magnesium vanadium oxide (Mg₃V₂O₈) (space group Cmce) by r2SCAN -> ε_inf 3.56, ionic permittivity 5.40, refractive index 1.89, birefringence 0.027, reflectance in the transparent region below the gap 0.094, clamped-ion polarisability 15.7 Å³ per formula unit
beta2-Na₂ThF₆ by HSE06 -> ε_inf 2.21, refractive index 1.49, birefringence 0.042, reflectance in the transparent region below the gap 0.038, clamped-ion polarisability 8.07 Å³ per formula unit
CaZnSi3O8 (space group P-1) by r2SCAN -> ε_inf 2.63, ionic permittivity 3.54, refractive index 1.62, birefringence 0.028, reflectance in the transparent region below the gap 0.056, clamped-ion polarisability 14.2 Å³ per formula unit
potassium indium tungsten oxide (KInW₂O₈) (space group P3̄m1) by HSE06 -> ε_inf 2.74, refractive index 1.66, birefringence 0.032, reflectance in the transparent region below the gap 0.061, clamped-ion polarisability 18.7 Å³ per formula unit
CuRuF5 (space group Imm2) by HSE06 -> ε_inf 5.47, refractive index 2.34, birefringence 0.829, reflectance in the transparent region below the gap 0.161, clamped-ion polarisability 13.8 Å³ per formula unit
strontium calcium oxide (Sr₅CaO₆) (space group C2/m) by HSE06 -> ε_inf 3.37, refractive index 1.83, birefringence 0.001, reflectance in the transparent region below the gap 0.087, clamped-ion polarisability 21.0 Å³ per formula unit
Li2CaHfF8 (space group I-4) by HSE06 -> ε_inf 2.17, refractive index 1.47, birefringence 0.019, reflectance in the transparent region below the gap 0.036, clamped-ion polarisability 9.09 Å³ per formula unit
Sr₂ZnTeO₆ (space group C2/m) by HSE06 -> ε_inf 3.71, refractive index 1.93, birefringence 0.012, reflectance in the transparent region below the gap 0.100, clamped-ion polarisability 14.2 Å³ per formula unit
magnesium vanadium oxide (MgV₄O₁₀) (space group P1̄) by HSE06 -> ε_inf 3.68, refractive index 1.92, birefringence 0.325, reflectance in the transparent region below the gap 0.099, clamped-ion polarisability 22.8 Å³ per formula unit
barium scandium sulfide (BaSc₂S₄) (space group Pnma) by HSE06 -> ε_inf 6.00, refractive index 2.45, birefringence 0.086, reflectance in the transparent region below the gap 0.177, clamped-ion polarisability 23.9 Å³ per formula unit
HP-Bi₂O₃ by r2SCAN -> ε_inf 6.38, ionic permittivity 32.8, refractive index 2.53, birefringence 0.038, reflectance in the transparent region below the gap 0.187, clamped-ion polarisability 12.3 Å³ per formula unit; vs experiment: Bi2O3 (monoclinic, P21/c): refractive index = 2.45 (at 589 nm, only one index listed)
ZnH₄C₄O₄ (space group C2) by HSE06 -> ε_inf 2.38, refractive index 1.54, birefringence 0.127, reflectance in the transparent region below the gap 0.045, clamped-ion polarisability 10.3 Å³ per formula unit
calcium copper tin sulfide (CaCu₂SnS₄) (space group I4̄2m) by r2SCAN -> ε_inf 7.09, ionic permittivity 2.74, refractive index 2.66, birefringence 0.068, reflectance in the transparent region below the gap 0.206, clamped-ion polarisability 28.4 Å³ per formula unit
yttrium silver scandium sulfide (Y₂Ag₃ScS₆) (space group C2/m) by r2SCAN (remark: has imaginary modes) -> ε_inf 6.62, refractive index 2.57, birefringence 0.190, reflectance in the transparent region below the gap 0.194, clamped-ion polarisability 41.2 Å³ per formula unit, maximum polar-mode LO frequency ωLO 365 cm^-1
strontium tungsten oxide (SrWO₄) (space group P4/nbm) by HSE06 -> ε_inf 3.31, refractive index 1.82, birefringence 0.004, reflectance in the transparent region below the gap 0.085, clamped-ion polarisability 9.08 Å³ per formula unit; vs experiment: SrWO4 (I41/a): refractive index = 1.8719 (at 589 nm, along c)
paralaurionite (Pb(OH)Cl) by r2SCAN and r2SCAN+rVV10 -> ε_inf 4.32, ionic permittivity 16.1, refractive index 2.08, birefringence 0.154, reflectance in the transparent region below the gap 0.123, clamped-ion polarisability 8.65 Å³ per formula unit